Computed values

Within HSE06 on r2SCAN geometries, an O atom (bonded to 3 Ga; 3.24 Å from the defect) at an O vacancy with one H 2.3 Å away (charge -1; as H on metal; the missing O was bonded to 1 In and 3 Ga; the metals nearest to the vacant site are Ga at 1.6 Å, Ga at 1.7 Å, Ga at 2.3 Å, In at 2.7 Å and Ga at 3.3 Å) in non-crystalline In-Ga oxide of metal composition In:Ga = 1:2 (remark: such values missed their lab check; a learned potential made the glass; metals trap two of the electrons, and in HSE06 such forms are almost never as stable as charge +1) is found to have a ¹⁷O quadrupolar coupling constant C_Q of 7.09 MHz.

Within r²SCAN, an O atom (neighbours Zn at 1.98 Å (which has 4 O), Zn at 2.00 Å (4 O), In at 2.15 Å (5 O), In at 2.25 Å (6 O); 2.56 Å from the defect) at an O vacancy (charge 0; the missing O was bonded to 1 In and 2 Zn; nearest metals Zn at 1.6 Å, Zn at 1.6 Å, In at 2.1 Å, Zn at 2.8 Å and In at 3.0 Å) in amorphous oxide with a metal composition of In:Ga:Zn = 1:1:2 (remark: such values missed their lab check; a learned potential made the glass) is found to have a ¹⁷O quadrupolar coupling constant C_Q of 2.74 MHz and an asymmetry parameter η of the electric field gradient tensor of 0.45.

Within r²SCAN, an O atom (bonded to 3 In; to 3 In and 1 Zn without the defect; 1.53 Å from the defect) at interstitial H (charge +1; as a hydroxyl; nearest metals Zn at 2.5 Å, Zn at 2.5 Å, In at 2.7 Å, In at 2.7 Å and In at 2.8 Å) in amorphous In-Zn oxide (In:Zn = 5:1) (remark: such values missed their lab check; a learned potential made the glass) is found to have a ¹⁷O quadrupolar coupling constant C_Q of 2.55 MHz and an asymmetry parameter η of the electric field gradient tensor of 0.80.

Within r²SCAN, an O atom (bonded to 2 In and 1 Ga; 2.54 Å from the defect) at an O vacancy holding two H (charge 0; as two H on metals; the missing O was bonded to 2 In and 2 Ga; nearest metals Ga at 2.0 Å, Ga at 2.0 Å, In at 2.6 Å, In at 2.6 Å and Ga at 3.5 Å) in amorphous In-Ga oxide (In:Ga = 2:1) (remark: such values missed their lab check; a learned potential made the glass) is found to have a ¹⁷O quadrupolar coupling constant C_Q of 4.79 MHz and an asymmetry parameter η of the electric field gradient tensor of 0.47.

An O atom (bonded to 3 Ga; 3.14 Å from the defect) at interstitial H (charge +1; as a hydroxyl; nearest metals Zn at 2.3 Å, Zn at 2.5 Å, Ga at 2.7 Å, Ga at 3.0 Å and In at 3.0 Å) in InGaZnO4 (amorphous, quench rate = 270 K/ps) was studied in r²SCAN (remark: such values missed their lab check; a learned potential made the glass), where its ¹⁷O quadrupolar coupling constant C_Q equals 5.92 MHz and its asymmetry parameter η of the electric field gradient tensor equals 0.35.

Within LAK on r2SCAN geometries, an O atom (bonded to 1 Ga and 3 Zn; to 1 Ga and 2 Zn without the defect; 3.10 Å from the defect) at interstitial H (charge -1; as H on metal; nearest metals Zn at 1.6 Å, Zn at 1.7 Å, Ga at 2.8 Å, Ga at 3.3 Å and Zn at 3.4 Å) in non-crystalline Ga-Zn oxide of metal composition Ga:Zn = 1:1 (remark: such values missed their lab check; a learned potential made the glass; usually not the lowest form at this charge; includes a lasting rearrangement of the glass; the sign means little, as η is near 1) is found to have a ¹⁷O quadrupolar coupling constant C_Q of -2.27 MHz.

An O atom (bonded to 3 In and 1 Ga; 3.80 Å from the defect) at interstitial H (charge +1; as a hydroxyl; nearest metals In at 2.7 Å, Zn at 2.7 Å, Zn at 2.8 Å, In at 2.8 Å and In at 2.9 Å) in amorphous In-Ga-Zn oxide (In:Ga:Zn = 4:1:1) was studied in LAK on r2SCAN geometries (remark: such values missed their lab check; a learned potential made the glass), where its ¹⁷O quadrupolar coupling constant C_Q equals -2.84 MHz.

An O atom (bonded to 3 In; 3.48 Å from the defect) at an O vacancy holding one H (charge +1; as H on metal; the missing O was bonded to 3 Ga; nearest metals Ga at 1.7 Å, Ga at 1.9 Å, Ga at 2.4 Å, Ga at 3.6 Å and Ga at 3.8 Å) in amorphous oxide with a metal composition of In:Ga:Zn = 1:4:1 was studied in r²SCAN (remark: such values missed their lab check; a learned potential made the glass), where its ¹⁷O quadrupolar coupling constant C_Q equals 4.95 MHz and its asymmetry parameter η of the electric field gradient tensor equals 0.42.

Within r²SCAN, an O atom (bonded to 2 In, 1 Ga and 1 Zn; 3.51 Å from the defect) at an O vacancy (charge 0; the missing O was bonded to 1 In, 1 Ga and 1 Zn; nearest metals Zn at 1.5 Å, Ga at 1.7 Å, In at 2.5 Å, In at 3.1 Å and Ga at 3.4 Å) in amorphous In-Ga-Zn oxide (In:Ga:Zn = 3:2:1) (remark: such values missed their lab check; a learned potential made the glass) is found to have a ¹⁷O quadrupolar coupling constant C_Q of -2.92 MHz and an asymmetry parameter η of the electric field gradient tensor of 0.81.

An O atom (bonded to 4 In at 2.07 to 2.52 Å) in amorphous In-Zn oxide (In:Zn = 2:1) (defect-free, quenched sample 5) was studied in LAK on r2SCAN geometries (remark: such values missed their lab check; a learned potential made the glass; the sign means little, as η is near 1), where its ¹⁷O quadrupolar coupling constant C_Q equals -3.34 MHz.

Within HSE06 on r2SCAN geometries, an O atom (bonded to 1 Ga and 2 Zn; 3.68 Å from the defect) at interstitial H (charge +1; as a hydroxyl; nearest metals Ga at 2.3 Å, Zn at 2.6 Å, Zn at 2.6 Å, Ga at 3.0 Å and Zn at 3.3 Å) in non-crystalline Ga-Zn oxide of metal composition Ga:Zn = 2:1 (remark: such values missed their lab check; a learned potential made the glass) is found to have a ¹⁷O quadrupolar coupling constant C_Q of 4.69 MHz.

An O atom (bonded to 3 Ga at 1.88 to 1.91 Å) in amorphous Ga2O3 (defect-free, quenched sample 5) was studied in LAK on r2SCAN geometries (remark: such values missed their lab check; a learned potential made the glass), where its ¹⁷O quadrupolar coupling constant C_Q equals 4.19 MHz.